Computed values

SiO2(101) (α-cristobalite, single SiOH: 4.9 nm⁻²), C atom (in a molecule with no bond to the surface; bonded to 2 H, N and C) of intact adsorbed (3-aminopropyl)triethoxysilane, θ = 0.61 nm⁻²
functional: HSE06 ΔSCF on r2SCAN+rVV10 geometries
remark: not checked against measurements
core-level C 1s binding-energy shift (relative to C bonded to 2 H, N and C in gaseous APTES): 0.55 eV